Calculated properties

Crystal & Symmetry & Case & Method & Result \\
\hline
cubic Ba$_{2}$O$_{7}$Pa$_{2}$ & No. 227 & - & r²SCAN+rVV10 & volume 17.6 Å³/atom \\
CrRhTe2 & P-3m1 & - & DFT (r2SCAN) & largest atomic moment 3.73 μB; magnetisation 0.00 T; size of the spin polarisation at Fermi level 0.00 %; lead of parallel spins over the best other order -13 meV per magnetic atom \\
monoclinic KNiO$_{2}$ & No. 12 & - & r²SCAN+U, with faces that a learned potential relaxed and DFT didn't & formation energy of a 5 nm particle, from slabs that a learned potential relaxed and DFT didn't -1.182 eV per atom \\
CsGaAl$_{2}$Sb$_{2}$Se$_{2}$ & No. 119 & - & G0W0 with spin-orbit coupling & calculated band gap 1.36 eV \\
orthorhombic O$_{20}$Sn$_{3}$Ti$_{7}$ & No. 65 & - & DFT (r2SCAN) & energy of formation -2.85 eV/atom \\
orthorhombic CsF$_{4}$Gd & No. 51 & - & DFT (r2SCAN) & energy of formation -3.90 eV/atom \\
triclinic BCd$_{15}$Cu$_{8}$In$_{7}$MgS$_{32}$ & No. 1 & - & r²SCANh & density 4.66 g/cm³; energy above competing phases 31 meV/atom \\
RuGe & Pm-3m & (110) surface & learned potential, on a structure that it relaxed and DFT didn't & adsorption energy of OH by a learned potential, on a structure that it relaxed and DFT didn't 0.42 eV \\
rhombohedral As$_{2}$STe$_{2}$ & No. 166 & - & rev-vdW-DF2 & density 5.66 g/cm³; energy above competing phases -3 meV/atom \\
tetragonal AlCu$_{3}$In$_{2}$Te$_{6}$ & No. 122 & interstitial H atom & r²SCAN+rVV10, against HSE06's band edges & defect's donor level, below the conduction-band bottom 0.87 eV; defect's acceptor level, above the valence-band top 0.51 eV; defect's deepest level, from the nearer band edge 0.51 eV; formation energy of interstitial H⁺ at the valence-band top 1.37 eV \\
Ta8N13 & C2/m & - & DFT (r2SCAN) & elongation of the equilibrium shape 1.12; flatness of the equilibrium shape 1.16; share of the equilibrium shape on its main form of face 47 %; formation energy of a 5 nm particle -1.112 eV per atom; sphericity of the equilibrium shape 0.88 \\
triclinic Al$_{3}$MgPTe$_{4}$ & No. 1 & - & DFT (r2SCAN) & volume 29.5 Å³/atom \\
tetragonal O$_{3}$W & No. 129 & - & DFT (r2SCAN) & shear modulus 97 GPa; Young's modulus 244 GPa \\
tetragonal Ba$_{3}$Hf$_{5}$O$_{13}$ & No. 119 & - & DFT (r2SCAN) & net moment 0.00 μB/atom \\
tetragonal Be$_{2}$N$_{2}$Sr & No. 140 & Li on the Be site & the study of a defect (r²SCAN, against HSE06's band edges, with one trapped carrier's self-interaction removed) & defect's formation energy in mid-gap, under the growth that favours it 1.31 eV \\
rhombohedral Pt$_{2}$Sr$_{3}$ & No. 148 & - & r²SCAN+rVV10 & volume 29.1 Å³/atom \\
rhombohedral BiLiS$_{2}$ & No. 166 & - & r²SCAN+rVV10 & net moment 0.00 μB/atom \\
triclinic Cu$_{16}$O$_{32}$WY$_{7}$ & No. 1 & - & r²SCAN+U & shear modulus 73 GPa; Young's modulus 193 GPa \\
Pb2UO5 & C2/c & - & HSE06+D3 & calculated least direct gap 3.19 eV; density 9.42 g/cm³ \\
TiCoIr6 & Fm-3m & - & DFT (r2SCAN) & volume 13.9 Å³/atom \\
monoclinic Bi$_{2}$O$_{5}$Ti & No. 4 & - & hybrid DFT (HSE06) & calculated band gap 2.96 eV \\
rhombohedral Ge$_{3}$Ir$_{2}$Te$_{3}$ & No. 148 & - & DFT (r2SCAN) & bulk modulus 105 GPa \\
rhombohedral I$_{12}$Mg$_{7}$Te (10$\bar{1}$1) surface & No. 148 & - & r²SCAN+rVV10 & surface energy 0.23 J/m2 \\
triclinic CaNi$_{35}$Zn$_{44}$ & No. 2 & - & DFT (r2SCAN) & bulk modulus 135 GPa \\